* TiSnS4 [Imma], at 3 GPa: DFT-PBEsol volume 19.9 Å³/atom
* ReW3S8 [Pmm2], +1.2% strain applied along the [001] axis: DFT (LDA) theoretical band gap 0.00 eV
* Pb2Cs2Cl3Br3 [P4mm]: PET-OMat-S (machine-learned potential) formation energy -1.56 eV/atom
* rutile nickelous fluoride [P42/mnm], +1.6% [110] uniaxial strain, lateral dimensions fixed: PBEsol+U largest spin moment on one atom 1.824 μB; vs experiment: unstrained NiF2 (tetragonal, P42/mnm): ordered moment 2 μB (for Ni, 23 K)
* Mg2AsI [R3m], +1.5% strain applied along the [11-20] axis: HSE06@PBE theoretical band gap 1.44 eV
* h-boron nitride [P63/mmc], +2% [11-20] uniaxial strain, lateral dimensions fixed: GW (G0W0@PBE) theoretical band gap 4.96 eV; vs experiment: unstrained BN (hexagonal, P63/mmc): band gap 6.4 eV (approximate)
* Al4CuRu [P21/m], -3% strain applied along the [001] axis: PET-MAD-S 1.6 (machine-learned potential) energy relative to the unstrained cell 6.240 meV/atom, uniaxial stress, positive in tension -3.747 GPa
* PbAs2CSe5 [P3m1]: DFT-PBE (remark: doubtful: it includes the strain energy of another functional's geometry) formation energy 0.38 eV/atom